Calculated properties

Q: What does B2GP-PLYP-D3(BJ)//ωB97X-D3(BJ) give for the gas-phase dissociative electron attachment e⁻ + YCl2(NEtMe) → YCl(NEtMe)⁻ + Cl (remark: not checked against measurements)?
A: The 0 K thermochemical limit for the reaction is 4.37 eV.

Q: What does RPBE ΔSCF on r²SCAN+rVV10 geometries give for a surface Ru atom (bonded to 6 Al and 4 Ru, and to W of the adsorbate; 0.1 Å above the adsorbate-free surface's top heavy atom) beside reacted WF6 (split into F4W (on Al and Ru) and 2 × F (on Al and Ru)) on pristine RuAl(110) (adsorption density 1.00 nm⁻²) (remark: its lab check passed, but had no case like this; other products may be lower)?
A: The XPS chemical shift of Ru 3d5/2 from the substrate component is 0.75 eV.

Task: estimate the ωB97M-V//ωB97X-D3(BJ) result for gaseous SF5Cl (name: chloropentafluorosulfur).
Answer: Cl 3p contribution to the orbital from which the electron is removed in vertical ionisation 90 %, F 2p contribution to the orbital from which the electron is removed in vertical ionisation 9 % and root-mean-square orbital radius r_rms of the electron removed by vertical ionization 1.3 Å

Q: What does RPBE//rev-vdW-DF2 give for CpH adsorbed on Al-terminated θ-CuAl2(001) (remark: the same calculation in rev-vdW-DF2 missed its lab check on binding energies)?
A: The harmonic-oscillator adsorption free energy at 10 Pa, 200 °C is 0.75 eV, the harmonic-oscillator adsorption free energy at 10 Pa, 300 °C is 1.02 eV and the harmonic-oscillator adsorption free energy at 10 Pa, 400 °C is 1.30 eV.

Task: estimate the PBE0-D3(BJ)//ωB97X-D3(BJ) result for gaseous LaCp (name: (cyclopentadienyl)lanthanum) (remark: a ground state's spin is unsure).
Answer: ΔE(singlet → triplet) excluding zero-point energy -0.05 eV

Task: estimate the PBEsol + Boltzmann transport with a constant relaxation time result for hcp Pb (r2SCAN-optimized geometry) (remark: the same calculation in r2SCAN missed its lab check on Hall coefficients for a constant mean free path; a component's sign depends on the scattering that is assumed).
Answer: initial slope dρ_H/dB of the ordinary Hall resistivity for B ∥ a at 295 K (negative if electron-like) -0.132 ×10⁻¹⁰ m³/C, low-field ordinary Hall coeff. (295 K, B ∥ c, n-type negative) 0.129 ×10⁻¹⁰ m³/C and direction-averaged initial slope dρ_H/dB of the ordinary Hall resistivity at 295 K (negative if electron-like) -0.045 ×10⁻¹⁰ m³/C

Q: What does rev-vdW-DF2 give for the reaction Ru(cymene)(chd)* → Ru(cyclo[C(CH(CH3)2)CHCHC(CH2)CHCH])(chd)* + H* on Ru(0001) (chd: 1,3-cyclohexadiene, cymene: p-cymene)?
A: The C-H separation at the saddle point for the dissociating bond is 1.42 Å, the abs(ν_imag) at the TS, rigid slab is 815 cm-1, the total net Bader charge of the adsorbed species in the TS geometry is -0.18 e and the ZPE difference between transition state and initial state is -0.12 eV.

Q: What does rev-vdW-DF2 give for Al-terminated Al3Ta(110) with subsurface interstitial B (1.4 boron atoms per nm², in the most stable of the sites lying up to 2.15 Å under the surface)?
A: The B height above the topmost atoms of the clean surface is -2.44 Å, the nearest-neighbor B–Al distance is 2.10 Å, the nearest-neighbor B–Ta distance is 2.12 Å and the Bader net atomic charge Q(B) is -2.62 e.

Task: estimate the r²SCAN+rVV10 result for the reaction SiH4(g) + Cl* → H* + SiH3Cl(g) (exchange with a surface group; the two bonds swap partners) at a surface Si atom on Cl-terminated Si(110) (A = 1.25 nm² per surface cell) (remark: not checked against measurements; includes the strain of a crowded layer).
Answer: adsorption energy before reaction, E(adsorbed) − E(separated) -0.16 eV, ΔE_rxn from the separated reactants to the separated products -0.46 eV, E(adsorbed products) − E(separated reactants), before desorption -0.70 eV and E_des (product) 0.24 eV

Task: estimate the CCSD(T)//PBE0-D3(BJ) result for the gas-phase reaction SiMe3(OMe) → SiMe2(OMe) + Me.
Answer: reaction enthalpy for bond cleavage at 298 K 388.4 kJ/mol

Task: estimate the r²SCAN-D4//ωB97X-D3(BJ) result for the gas-phase dissociation ZnMe(iPr) → Zn(iPr) + CH3 (remark: not checked against measurements).
Answer: dissociation energy at 0 K 2.77 eV

Task: estimate the harmonic transition-state theory on optB88-vdW//rev-vdW-DF2 result for the decomposition of chemisorbed or physisorbed SiClCH3 to surface-bound SiCH3 and Cl on Co/Si-terminated CoSi(100) (remark: the same calculation in rev-vdW-DF2 missed its lab check on barriers).
Answer: log10 of the rate constant of the forward reaction in s⁻¹ at 200 °C 11.1, log10 of the rate constant of the forward reaction in s⁻¹ at 300 °C 11.4, log10 of the rate constant of the forward reaction in s⁻¹ at 400 °C 11.6 and lg(k_rev/s⁻¹) at 300 °C, site-normalised, unit coverages 12.2